orthorhombic TlTaSe3 (space group Pnma) by r²SCAN+rVV10 → energy required to release solid Se 0.42 eV/atom, weight loss as selenium in the first decomposition step 4.2 %
rhombohedral TlLaSe2 (space group R-3m) by r²SCAN+rVV10 → energy required to release solid Se 1.31 eV/atom, weight loss as selenium in the first decomposition step 6.3 %
trigonal AgZrSe2 (space group P-3m1) by r²SCAN+rVV10 (remark: the crystal is unstable) → energy required to release solid Se 0.03 eV/atom